Task: estimate the HSE03 result for rhombohedral Zr2InN (space group R-3m, no. 166) (on the lattice of Ti2InN).
Answer: computed electronic band gap 0.00 eV